First-principles data

Crystal  Symmetry  Case  Theory  Remark  Result
silicon carbide  P6$_{3}$mc  Sc on Si's site at the threading edge (a-type) dislocation, 4H polytype, b = 1/3⟨11-20⟩, line direction [0001], slip plane (1$\bar{1}$00), lowest-energy core found, defect spacing 10.1 Å along the line  HSE06 on r²SCAN geometries  the same calculation in r2SCAN missed its lab check in Si; may not be converged with the cell's size; a better reconstructed core would probably bind less  E$_{b}$ to the dislocation (E$_{b}$ > 0 attractive), E$_{F}$ − E$_{VBM}$ = 0.97 eV 4.15 eV; E$_{b}$ to the dislocation (E$_{b}$ > 0 attractive), E$_{F}$ − E$_{VBM}$ = 1.89 eV 4.11 eV
ordered In$_{0.25}$Al$_{0.75}$P  P$\bar{4}$3m  interstitial ruthenium (Ru$_\text{i}$), ordered alloy, at the chemical-potential limit that minimizes the defect formation energy, μ_Ru = -0.72 eV referenced to the element  r²SCAN with HSE06 band edges  a lower state may be missing; not checked against measurements  E$_{f}$(q = +2, E$_{F}$ = E$_{VBM}$) 1.14 eV; E$_{f}$(q = +1, E$_{F}$ = E$_{VBM}$) 1.96 eV; E$_{f}$(q = 0, E$_{F}$ = E$_{VBM}$) 3.24 eV; E$_{f}$(q = -1, E$_{F}$ = E$_{VBM}$) 5.27 eV; E$_{f}$(q = -2, E$_{F}$ = E$_{VBM}$) 7.32 eV; defect formation enthalpy with the Fermi energy at midgap 3.16 eV
Al2SbAs  P-4m2  P on Al's site, an ordered alloy  DD-RSH-CAM  -  ZPL (h⁺ capture at q = 0) 0.72 eV; reorganisation energy λ for hole capture by a centre of charge 0 0.18 eV; mean energy of the phonons coupled to hole capture by a centre of charge 0 28 meV; lower bound on the Huang–Rhys factor S for hole capture in charge state 0 6.3; classical NMP hole-capture barrier (initial charge state 0) 0.42 eV; luminescence peak if a centre of charge 0 captures a hole radiatively 0.55 eV
BH$_{2}$N(C(CH$_{3}$)(NCH$_{3}$))(CH$_{3}$)* → Me-amd* + BH$_{2}$* on the Ru(10$\bar{1}$1) surface  -  Me-amd: N,N'-dimethylacetamidinate  harmonic transition-state theory on RPBE//rev-vdW-DF2  -  log10 of the reaction probability per gas-surface collision at 300 °C -1.2
amorphous InGaZnO_x (In/Ga/Zn molar ratio 1/2/1)  -  O atom (bonded to 1 In, 1 Ga and 1 Zn; 3.03 Å from the defect) at an O vacancy holding one H (charge +1; as H on metal; the missing O was bonded to 1 In and 2 Ga; nearest metals Ga at 1.6 Å, Ga at 2.8 Å, In at 2.8 Å, In at 2.9 Å and Zn at 3.2 Å)  r²SCAN  not checked against measurements; a learned potential made the glass; without the cell's charged background, about 0.2 eV higher per unit of positive charge; with the core hole its sign may differ  initial-state contribution to the O 1s binding energy shift from the average over O atoms in the defect-free film 0.25 eV; initial-state chemical shift of the O 1s XPS binding energy from the same atom's defect-free value 0.15 eV
H diffusing outward at the Rh(100) surface  -  most weakly held atom of an adsorbed H layer, 15.5 atoms per nm² (9 per cell), remainder left on the surface, deeper minimum (2.15–4.3 Å) to shallower minimum (≤ 2.15 Å), both lowest-energy sites, tunneling ignored  RPBE + harmonic transition-state theory on rescaled rev-vdW-DF2 geometries and vibrations  not checked against measurements  rate constant at 200 °C expressed as log₁₀(k/s⁻¹) 7.4; rate constant at 300 °C expressed as log₁₀(k/s⁻¹) 8.4; rate constant at 400 °C expressed as log₁₀(k/s⁻¹) 9.0
hydroxylated ($\bar{1}$11) face of monoclinic-phase ZrO$_{2}$ bearing 4.5 bridging OH groups per square nanometer  -  C atom (bonded to 3 H and Al; C-Al 1.97 Å) of intact adsorbed AlMe2Cl, at a coverage of 0.75/nm²  r²SCAN on r²SCAN+rVV10 geometries  partly dissociated, with a bond stretched by over 18%; a bond of the surface opens  Bader charge on C in the ground state -0.68 e; Bader atomic charge q(C) in the core-hole final state, hole charge counted -1.35 e; Bader electron gain ΔN of the adsorbate in response to core ionization (overestimates the transferred charge) 0.13
monoclinic HfO$_{2}$ (P21/c) in which lanthanum takes 12.5% of the metal sites by successively filling neighboring metal planes normal to the polar phase's c axis and is compensated by vacancies at 3.12% of the oxygen positions  -  no applied stress or strain, modeled with a Hf$_{28}$La$_{4}$O$_{62}$ cell  r²SCAN  not checked against measurements; the polar phase is strongly distorted  energy difference from the polar Pca2_1 phase, E − E(Pca2_1) -11.3 meV per formula unit
monoclinic HfO2  P21/c  Ca on Hf's site next to interstitial Cu, charge +2, spin 1/2, about C1 symmetry, nucleus: Hf with 7 O at 2.07 to 2.18 Å, 2.07 Å from the atom with the most spin  HSE  the isotropic part lacks core polarization  ¹⁷⁷Hf HFC principal value A$_{ii}$ (lowest in magnitude) -20.1 MHz; hafnium-177 hyperfine interaction tensor eigenvalue with the middle absolute value -22.3 MHz; principal component of A(¹⁷⁷Hf) with the largest absolute value -23.3 MHz
indium gallium oxide (amorphous, 1 In per 5 Ga)  -  O atom (bonded to 1 In and 2 Ga; 2.79 Å from the defect) at an O vacancy (charge +2; the missing O was bonded to 3 Ga; nearest metals Ga at 2.2 Å, Ga at 2.6 Å, Ga at 2.9 Å, Ga at 3.1 Å and Ga at 3.1 Å)  HSE06 on r²SCAN geometries  such values missed their lab check; a learned potential made the glass  ¹⁷O quadrupole coupling constant (C_Q) 5.97 MHz
gallium zinc oxide (amorphous, 1 Ga per 5 Zn)  -  O atom (bonded to 4 Zn; 3.19 Å from the defect) at interstitial H (charge -1; as a hydroxyl; nearest metals Zn at 2.5 Å, Zn at 2.5 Å, Zn at 2.6 Å, Zn at 2.6 Å and Zn at 2.9 Å)  HSE06 on r²SCAN geometries  such values missed their lab check; a learned potential made the glass; it may ionize in a larger cell; metals trap two of the electrons, and in HSE06 such forms are almost never as stable as charge +1; includes a lasting rearrangement of the glass  ¹⁷O quadrupole coupling constant (C_Q) -1.65 MHz
V_Si defect in the near-interface region of SiO$_{2}$-on-Si$_{0.75}$Ge$_{0.25}$(001) with Si$_{0.75}$Ge$_{0.25}$ pseudomorphically strained to Si  -  3.5 Å into Si$_{0.75}$Ge$_{0.25}$ from interface 1, site bonded to 1 Ge + 3 Si, E$_{F}$ at the Si$_{0.75}$Ge$_{0.25}$ VBM, against Si  HISS  one site in one model; a nearby site is lower; a lower state of another sort isn't counted; includes a wider rearrangement of the stack; not converged with the cell's size; not checked against measurements  defect formation energy in charge state -1 5.04 eV
HfZrO4  Pc  Sr on Hf's site next to Ti on Hf's site, an ordered alloy, in its lowest form at each charge  r²SCAN  the pair may not be bound; the supercell may bias an open shell's anisotropy; not checked against measurements  ∂E^f/∂ε$_{biax}$, (001) plane, tensile ε > 0, q = -3, E$_{F}$ = VBM -240 meV/%; strain sensitivity of the charged-state formation energy at the VBM, q = -3, uniaxial tensile stress along [100], signed per unit tensile strain -28 meV/%
a bilayer of GaSe-type GaInS2 (S-Ga-In-S from the bottom) on GaSe in AbbA AccA stacking  -  sites lettered from the bottom, anions in capitals, strained to a common lattice  HSE06-D3(BJ) on r²SCAN+rVV10 geometries  not checked against measurements  electrostatic potential step Δφ across the slab (vacuum above minus below) -375.4 mV
amorphous InGaZnO_x (In/Ga/Zn molar ratio 1/3/6)  -  O atom (bonded to 3 In and 1 Zn at 2.12 to 2.41 Å), defect-free, melt-quenched sample 6  r²SCAN with semicore states  such values missed their lab check; a learned potential made the glass; the sign means little, as η is near 1  ¹⁷O quadrupole coupling constant (C_Q) 4.04 MHz
anatase TiO$_{2}$ (101) surface without adsorbates  -  etch step *Ti + *OH + HBr(g) → *Ti-Br + H2O(g) (HBr turning OH into H2O; once the site has reacted with 1 HBr), 1.16 nm² slab model  HSE06-D3(BJ)//r²SCAN+rVV10  not checked against measurements; a higher saddle may lie on the way; includes a rearrangement after desorption; the barrier may be largely the molecule's release from another site  overall reaction barrier, taken as the greatest climb from any state to a later one on the energy profile including desorption 0.71 eV
monoclinic (P21/c) ZrO2 with C on 1.56% of the anion sites and compensating vacancies on 1.56% of the O sites  -  stress-free, Zr32CO62 cell  HSE06 on r²SCAN+rVV10 geometries  not checked against measurements  calculated electronic band gap (counting any defect levels) 3.54 eV
cubic BAs  F-43m  Si on B's site next to interstitial H, charge 0, C3v symmetry, local vibrational mode: the highest of 4, mainly a stretch of Si-H  r²SCAN  -  mode kinetic energy fraction on the defect H 0.98; squared amplitude of the normalized mass-weighted eigenvector on a Si atom 1.53 Å from the defect H 0.02; angular deviation from ⟨111⟩ of the motion of the hydrogen atom in the defect 0 deg
Si3Ge (P-4m2) with Bi on 1.56% of the Ge sites (1.9×10²⁰ cm⁻³)  -  ordered alloy, periodic array of neutral dopants, at the undoped r2SCAN lattice  r²SCAN  the same calculation in HSE06 missed its lab check  spin-orbit correction to the optical effective mass m*$_{opt}$ in a rigid-band model of the pristine host at equal electron density 0.0 %
SiHCl$_{3}$* scission to SiHCl$_{2}$* + Cl* on Si-terminated NiSi$_{2}$ (111) precovered by 8.7 Cl nm⁻²  -  lateral cell area: 1.15 nm²  harmonic transition-state theory on optB88-vdW//rev-vdW-DF2  the same calculation in rev-vdW-DF2 missed its lab check on clean surfaces' barriers; the barrier may be too high, as the path starts above the reactants' lowest state; the surface itself rearranges; the layer rearranges into a higher form than its reference, and a lower one may exist  log₁₀ of the reaction probability per gas-surface collision at 300 °C, without blocking by the layer -26.2
(10$\bar{1}$0) surface of fluorinated wurtzite-type ZnO, 11.9 F atoms/nm²  -  ligand transfer F* + HCl → Cl* + HF, which hands Cl to a top Zn atom (originally bonded to 4 F and 1 O), A = 1.34 nm² per surface cell  RPBE//r²SCAN+rVV10  not checked against measurements; the surface is metastable, as it has a lower form  energy of the most stable bound state found, relative to the separated reactants -0.38 eV; ΔE$_{r}$ from the lowest-energy bound state found to the separated products -0.04 eV
V_O near the Al$_{2}$O$_{3}$/Al$_{0.25}$Ga$_{0.75}$N(0001) interface  -  Al$_{2}$O$_{3}$/Al$_{0.25}$Ga$_{0.75}$N interface #1 (Ga-polar, (0001)), 3.1 Å on the amorphous Al$_{2}$O$_{3}$ side, bonded to 3 Al  HISS  one site in one model; a metastable level in HSE06; not converged with the cell's size; a lower structure may be missing; the same calculation in HSE06 missed its lab check  thermodynamic charge transition level ε(+2/+1) referenced to the Al$_{0.25}$Ga$_{0.75}$N valence band maximum 3.84 eV
regular C-C bond with an added N atom near the SiO$_{2}$/polar-face 4H-SiC interface (model 4)  -  1.1 Å from the SiO$_{2}$/4H-SiC(0001) Si-face interface (interface 1), on the 4H-SiC side  HSE  one site in one model; one charge is only metastable; the defect moves or rebonds away from this site; this method missed its lab check  +3/+2 CTL referenced to the 4H-SiC VBM -0.60 eV
gaseous InH(NH2)2  -  name: diamidohydridoindium  binary-encounter-Bethe (BEB) theory on G0W0 levels//ωB97X-D3(BJ)  not checked against measurements  Maxwellian-averaged ionization rate coefficient at an electron temperature of 2 eV 4e-16 m³/s; Maxwellian-averaged ionization rate coefficient at an electron temperature of 3 eV 2.8e-15 m³/s; Maxwellian-averaged ionization rate coefficient at an electron temperature of 5 eV 1.6e-14 m³/s; Maxwellian-averaged ionization rate coefficient at an electron temperature of 10 eV 7.7e-14 m³/s